Simulation summary

| crystal | symmetry | system | method | result |
|---|---|---|---|---|
| trigonal Ti8In2C3N3 | P-3m1 | - | r²SCAN | density of states within about 0.4 eV of the Fermi level 0.331 states/eV per atom |
| tetragonal CaMg4Pd2 | P4_2/mnm | substitutional tin on the magnesium site (Sn_Mg), 1 in 16 | HSE | density of states within about 0.4 eV of the Fermi level 0.340 states/eV per atom |
| LaPdZn11 | P-1 | In substituting for Zn (next to 1 Pd and 9 Zn), 1 in 22 | vdW-DF | density of states within about 0.4 eV of the Fermi level 0.315 states/eV per atom |
| Au4CuInSn6 | P1 | - | OFR2 | density of states within about 0.4 eV of the Fermi level 0.394 states/eV per atom |
| tetragonal Pt2AgSe4 | I4_1/amd | substitutional sulfur on the selenium site (S_Se), 1 in 16 | GFN1-xTB (tight binding) | density of states within about 0.4 eV of the Fermi level 0.491 states/eV per atom |
| TaCr2 | Fd-3m | Na substituting for Cr, 1 in 16 | r²SCAN+rVV10 | density of states within about 0.4 eV of the Fermi level 0.723 states/eV per atom |
| tetragonal TaNb14Sn | P4/mmm | neutral missing niobium atom (v_Nb) (site 2 of 5), 32-atom cell | r²SCAN+SOC | density of states within about 0.4 eV of the Fermi level 1.029 states/eV per atom |
| Cu3Sn | P63/mmc | Mn substituting for Cu, 1 in 18 | r²SCAN | density of states within about 0.4 eV of the Fermi level 0.281 states/eV per atom; spin polarisation near the Fermi level -3.96 %; net spin moment of the cell 3.929 μB; largest spin moment on one atom 3.914 μB |
| VCr7 | Cmmm | - | GGA-PBEsol | density of states within about 0.4 eV of the Fermi level 0.636 states/eV per atom |
| Ba2VS4 | P21/m | - | r²SCAN | density of states within about 0.4 eV of the Fermi level 0.263 states/eV per atom; spin polarisation near the Fermi level 99.22 %; largest spin moment on one atom 0.908 μB |
| hexagonal MgRu6As4 | P-6m2 | substitutional gold on the ruthenium site (Au_Ru) (4-fold site), 1 in 18 | HSE03 | density of states within about 0.4 eV of the Fermi level 0.397 states/eV per atom |
| PdAg8 | I4/mmm | - | HSE | density of states within about 0.4 eV of the Fermi level 0.182 states/eV per atom |
| cubic WAl12 | Im-3 | substitutional mercury on the aluminum site (Hg_Al), 1 in 24 | HSE | density of states within about 0.4 eV of the Fermi level 0.306 states/eV per atom |
| HfZr3Ir4Sb4 | P-42m | - | LDA | density of states within about 0.4 eV of the Fermi level 0.324 states/eV per atom; energy of mixing from HfIrSb and ZrIrSb in the P-42m structure -13.88 meV/atom |
| monoclinic ordered PtSSe0.5Te0.5 | P2/m | neutral antisite platinum on the tellurium sublattice (Pt_Te), 24-atom cell | HSE | density of states within about 0.4 eV of the Fermi level 0.056 states/eV per atom |
| cubic Ir8NbSn15 | F-43m | - | AM05 | density of states within about 0.4 eV of the Fermi level 0.415 states/eV per atom |
| TiNb2Cu | P4mm | V substituting for Ti, 1 in 8 | HSE12 | density of states within about 0.4 eV of the Fermi level 0.659 states/eV per atom |
| tetragonal FeRh2Pt | P4/mmm | neutral antisite rhodium on the platinum sublattice (Rh_Pt), 32-atom cell | GGA-PBEsol | density of states within about 0.4 eV of the Fermi level 1.008 states/eV per atom; spin polarisation near the Fermi level 10.18 %; net spin moment of the cell 30.99 μB; largest spin moment on one atom 3.118 μB |
| La4As2SbBi | P2/m | Lu substituting for La (next to 3 As, 2 Bi and 1 Sb), 1 in 16 | TM | density of states within about 0.4 eV of the Fermi level 0.203 states/eV per atom |
| monoclinic Ca3Cu2Al7 | C2/m | - | HSE | density of states within about 0.4 eV of the Fermi level 0.319 states/eV per atom |
| sudovikovite (PtSe2) | - | substitutional rhenium on the platinum site (Re_Pt), 1 in 9 | vdW-DF-cx | density of states within about 0.4 eV of the Fermi level 0.323 states/eV per atom; spin polarisation near the Fermi level -18.07 %; net spin moment of the cell 2.53 μB; largest spin moment on one atom 1.673 μB |
| tetragonal Zr2Nb | P4/nmm | neutral antisite zirconium on the niobium sublattice (Zr_Nb), 24-atom cell | HSE | density of states within about 0.4 eV of the Fermi level 1.164 states/eV per atom |
| tetragonal Rh2PdSb | I4/mmm | substitutional platinum on the rhodium site (Pt_Rh), 1 in 16 | r²SCAN | density of states within about 0.4 eV of the Fermi level 0.867 states/eV per atom |
| trigonal TaW4MoN6 | P3m1 | neutral missing tungsten atom (v_W) (site 4 of 4), 48-atom cell | HSE | density of states within about 0.4 eV of the Fermi level 0.438 states/eV per atom |